First-principles data

## wurtzite AlN (P63mc, hexagonal), complex of a Si-on-Al substitution and a missing Al atom (SiAl–VAl), net spin 2 μB at charge 0 and 1 μB at charge -1
HISS results
mass-weighted displacement ΔQ between the charge states (0/-1): 1.24 amu^½ Å
largest displacement of an atom between the charge states (0/-1): 0.12 Å

## aqueous [TaO(OH)4(H2O)]⁻ + C7H6O3 ⇌ [TaO(C7H4O3)(OH)2(H2O)]⁻ + 2 H2O, ligand, in any protonation state: salicylate
r2SCAN-D4/SMD//B3LYP-D4 with 12 explicit outer waters results
remark: not checked against measurements, and ωB97M-V/SMD's mean absolute error on binding constants is 2.5 log units
log10 of the equilibrium constant at 25 °C: 9.8

## hexagonal GaN, complex of a Li-on-Ga substitution and a Sc-on-Ga substitution (LiGa–ScGa), charge -2, Cs symmetry, local vibrational mode: the 3rd highest of 9, mostly of atoms other than the defect's Li
PBEsol at r2SCAN's lattice results
remark: may lie within the host's longitudinal optical band
harmonic wavenumber: 732 cm-1

## β-Si3N4(0001) with F and NH coverages of 6.0 and 6.0 nm⁻², etch step (*N)2SiF2 + HF(g) + HF(g) → (*N)SiF3 + *NH + HF(g) (HF breaking the Si-N back bond, with a second HF as the proton's relay; once the site has reacted with 1 HF; the site also has a dative bond to *NH2), 1.50 nm² cell
rev-vdW-DF2//r2SCAN+rVV10 results
remark: r2SCAN+rVV10 missed its lab check on barriers; a higher saddle may lie on the way; a lower path may exist
activation barrier (from the adsorbed state): 1.56 eV
transition-state energy (relative to the separated reactants): 0.52 eV

## 4H-SiC, complex of a vanadium-on-Si substitution and a missing C atom, 4H polytype, charge +2, spin 1/2, on the hexagonal site of C and the quasi-cubic site of Si, about Cs symmetry, nucleus: Si with 3 C at 1.84 to 1.86 Å, 2.94 Å from the atom with the most spin
HSE06 results
remark: the isotropic part lacks core polarization
isotropic ²⁹Si hyperfine coupling a: 15.3 MHz
axial ²⁹Si hyperfine coupling b (A∥ = a + 2b): 1.58 MHz

## 2×1-reconstructed Si(100) surface with each dimer atom capped by a single hydrogen atom, reaction Si-H* + SiH2(NEt2)2 → Si-NEt2* + SiH3(NEt2) (ligand's swap with surface hydrogen), 1.18 nm² cell
HSE06-D3(BJ)//r2SCAN+rVV10 results
remark: crowded by its periodic images; its k-points omit Γ, so the gap may be too wide
theoretical gap of the thin slab with its surface states (at the transition state): 2.10 eV

## indium gallium zinc oxide (InGaZnO4), O PKA, layered, Ga/Zn-ordered structure, axes b < a < c, bonded to 2 Ga and 2 Zn, 182-atom cell at 0 K, kicked along [-0.03 -1 -0.16], 44° from pointing at a bonded neighbour, on a line that passes 0.7 Å from the Ga atom 3.9 Å ahead, one trajectory after a recoil of 17.2 eV
HSE06 on r2SCAN geometries results
remark: not checked against measurements
energy stored in the relaxed damage: 6.32 eV

## Rh_i in amorphous Al2SiO5, charge 0, mean over cells
r²SCAN results
remark: not checked against measurements; a learned potential made the glass
barrier to migrate 10 Å from its lowest site: 1.97 eV

## bixbyite La2O3, Cl at an interstitial site (Cl_{i}), in the growth that favours it most, with chemical potentials relative to the elements of -1.88 eV for Cl
r2SCAN with HSE06 band edges results
remark: a lower state may be missing; the guest may have taken a host atom's site; not checked against measurements
formation energy with Fermi level at valence band top (charge -1): 4.32 eV
formation energy with Fermi level in mid gap: 1.86 eV

## N on Si's site near the interface of SiO2 on Si(001), 1.4 Å into the Si from interface 2, at a site bonded to 4 Si
TASK results
remark: one site in one model; shallow levels aren't counted
stable charge with the Fermi level at the VBM of Si: 0.00 e
stable charge with the Fermi level at the CBM of Si: -1 e

## In at the Rh(111)/TiN(111) coincidence interface with Ti-terminated TiN, substituting on the most compressed Rh site, one solute atom per 1.00 nm², matched at 16:13 surface cells, rotated by 13.9°, TiN strained by -0.4% and -0.4%
r²SCAN results
remark: not checked against measurements; an idealized interface, with no sites tried inside the TiN
segregation energy from a substitutional site in bulk Rh (negative if bound): 0.05 eV

## gas-phase dissociation CoCp(CO)(NCMe) → CoCp(NCMe) + CO, NCMe: acetonitrile
B2GP-PLYP-D3(BJ)//ωB97X-D3(BJ) results
remark: not checked against measurements; the double hybrid and the other functionals disagree; a ground state's spin is unsure; spin-contaminated
bond dissociation energy at 0 K: 2.43 eV

## quartz (SiO2) (P3221, trigonal), complex of an Al-on-Si substitution and H at an interstitial site (Al_{Si}–H_{i}), net spin 0 μB at charge 0 and 1 μB at charge -1
HSE06 results
remark: one charge is never the lowest (negative U); such values missed their lab check
relaxation energy (charge 0, from the geometry of charge -1): 5.77 eV

## SiH2I2* dissociation to SiHI2* + H* on the Co/Si termination of CoSi(100), Cp-precovered at 1.9 nm⁻², 1.56 nm² cell
optB88-vdW//rev-vdW-DF2 results
remark: the same calculation in rev-vdW-DF2 missed its lab check on clean surfaces' barriers
reverse activation barrier from the separately adsorbed products: 0.33 eV
energy of the transition state relative to the gas-phase reactant: -2.05 eV

## aqueous [NbO(C2H3O2)(OH)2(H2O)2], distorted octahedral, singlet, ligand bound by 1 carboxyl O; ligand, in any protonation state: acetate
ωB97M-V/SMD//B3LYP-D4 with no outer waters results
Wiberg bond order from Nb to the ligand's carboxyl O: 0.50
Wiberg bond order from Nb to oxo: 1.84
lowest Wiberg bond order from Nb to hydroxide: 0.85
highest Wiberg bond order from Nb to hydroxide: 0.87
lowest Wiberg bond order from Nb to water: 0.17
highest Wiberg bond order from Nb to water: 0.32

## H-terminated Si0.5Ge0.5(100)-(2×1) with one H per dimer atom, etch step (*Ge)2(*SiH)Ge• + HCl(g) → (*Ge)2(*SiH)GeCl + H(g) (the dangling bond taking Cl from HCl), 1.22 nm² cell
HSE06-D3(BJ)//r2SCAN+rVV10 results
remark: this method missed its lab check on barriers; one random arrangement of the alloy; semilocal DFT tends to lower or remove radicals' barriers
activation barrier (from the adsorbed state): 1.14 eV
transition-state energy (relative to the separated reactants): 0.88 eV
reverse barrier (from the adsorbed products): 0.15 eV
overall barrier (largest rise from any state to a later one, desorption included): 1.14 eV

## amorphous Ga-Zn oxide (Ga:Zn = 2:1), Ga atom (bonded to 4 O; 3.51 Å from the defect) at an O vacancy (charge 0; the missing O was bonded to 2 Ga and 1 Zn; nearest metals Ga at 1.5 Å, Ga at 1.6 Å, Zn at 3.3 Å, Ga at 3.3 Å and Ga at 3.5 Å)
LAK on r2SCAN geometries results
remark: such values missed their lab check; a learned potential made the glass
quadrupole coupling C_Q of ⁷¹Ga: 23.3 MHz

## gaseous C6F5, name: pentafluorophenyl radical
binary-encounter-Bethe (BEB) theory on G0W0 levels//ωB97X-D3(BJ) results
remark: not checked against measurements
electron-impact ionization rate coefficient (Maxwellian electrons, kT = 2 eV): 1.8e-16 m³/s
electron-impact ionization rate coefficient (Maxwellian electrons, kT = 3 eV): 1.6e-15 m³/s
electron-impact ionization rate coefficient (Maxwellian electrons, kT = 5 eV): 1.2e-14 m³/s
electron-impact ionization rate coefficient (Maxwellian electrons, kT = 10 eV): 7.6e-14 m³/s

## chlorinated α-Al2O3(0001) with 5.1 terminal Cl and 5.1 bridging OH per nm², reaction O-H* + WF6 → O-WF5* + HF (first ligand exchange), 1.37 nm² cell
rev-vdW-DF2//r2SCAN+rVV10 results
remark: not checked against measurements; other bonds change too
reaction energy (from the separated reactants to the separated products): 1.89 eV
reaction energy (from the separated reactants to the adsorbed products, before desorption): 1.51 eV
desorption energy of the gaseous product: 0.39 eV

## zinc blende GaP (F-43m, cubic), Sb at an interstitial site (Sb_{i}), in the lowest form on its migration path
PBEsol results
remark: a rival form or path lies close; not checked against measurements
lowest principal value of the elastic dipole (positive if it expands the crystal) (charge +1, Fermi level at the valence band top): 11.0 eV
middle principal value of the elastic dipole (positive if it expands the crystal) (charge +1, Fermi level at the valence band top): 17.1 eV
highest principal value of the elastic dipole (positive if it expands the crystal) (charge +1, Fermi level at the valence band top): 27.8 eV

## Al(N(CH3)2)(CH3)(ads) → Al(CH3)(ads) + N(CH3)2(ads) on D0₂₃ ZrAl3(110) (Al-terminated)
r2SCAN+rVV10//rev-vdW-DF2 results
remark: this method puts whole depositions too far uphill
reaction energy (each species adsorbed separately): -0.15 eV

## gallium zinc oxide (amorphous, 1 Ga per 5 Zn), O atom (neighbours Ga at 1.91 Å (which has 4 O), Zn at 1.92 Å (4 O), Zn at 1.97 Å (3 O), Zn at 2.06 Å (3 O); 2.77 Å from the defect) at an O vacancy (charge 0; the missing O was bonded to 4 Zn; nearest metals Zn at 1.6 Å, Zn at 1.7 Å, Zn at 1.7 Å, Zn at 1.9 Å and Zn at 3.7 Å), 1 eV broadening, energy scale calibrated to ZnO's measured peak
LAK with a full core hole on r2SCAN geometries results
remark: not checked against measurements; a learned potential made the glass
peak cross-section of the O K-edge absorption (1st of 2 peaks): 1.14 Mb
peak cross-section of the O K-edge absorption (2nd of 2 peaks): 0.50 Mb

## formation of RhH(PH2)Cl3 from RhCl3 and PH3 by gas-phase oxidative addition
PBE0-D3(BJ)//ωB97X-D3(BJ) results
remark: the same calculation in ωB97M-V missed its lab check on transition metals' reaction enthalpies; a ground state's spin is unsure; a species has a lower, rearranged form; the bond is only partly broken in the product
reaction enthalpy at 298 K: -42.5 kJ/mol

## cuprite Cu2O, complex of a Cl-on-O substitution and a Zn-on-Cu substitution (ClO–ZnCu), in its lowest form at each charge
HSEsol results
remark: not checked against measurements
lowest principal value of the elastic dipole (positive if it expands the crystal) (charge 0): 0.4 eV
middle principal value of the elastic dipole (positive if it expands the crystal) (charge 0): 4.0 eV
highest principal value of the elastic dipole (positive if it expands the crystal) (charge 0): 8.1 eV